Simulation summary

PBEsol predicts that Pd2GeSi (010) [P2_1/m] (film thickness 5.2 Å) has a work function of 4.60 eV.
PBEsol predicts that a neutral Ta vacancy in α-Ta2C [P-3m1] (27-atom cell) has a density of states within about 0.4 eV of the Fermi level of 0.423 states/eV per atom.
r2SCAN predicts that a (001) slab of ullmannite (nickel antimony sulfide) (film thickness 5.9 Å) has a work function of 4.64 eV.
PBEsol predicts that oxygen-site nitrogen (N_{O}) (site 2 of 3) in GeSi2O6 [C2] (x_N = 4.17%) has a lattice constant a of 8.700 Å, a lattice constant b of 4.912 Å, a lattice constant c of 5.505 Å, a mean distance from the doped site to its 2 nearest neighbours of 1.770 Å and a change in volume per atom of 0.238 %.
vdW-DF2 predicts that copper chromium diselenide (11-20) [R3m] (film thickness 3.7 Å) has a density of states within about 0.2 eV of the Fermi level of 0.439 states/eV per atom, a spin polarisation near the Fermi level of 100 % and a largest spin moment on one atom of 3.074 μB.
PBEsol gives SrCaTi2O6 (100) [I-42m] (film thickness 8.1 Å) a mean distance to the nearest neighbour of 1.979 Å, a distance between the film's outermost nuclei of 7.310 Å and a shortest distance between two atoms of 1.757 Å.
PBEsol gives neutral antisite arsenic on the aluminum sublattice (As_{Al}) (next to 4 As) in BAl3P2As2 [P3m1] (32-site supercell, all Δμ = 0 relative to the elemental phases) (remark: doubtful) a formation energy of 2.04 eV.
LDA gives SnPtSe4 [P2/m] (remark: doubtful) a density of states within about 0.2 eV of the Fermi level of 0.106 states/eV per atom.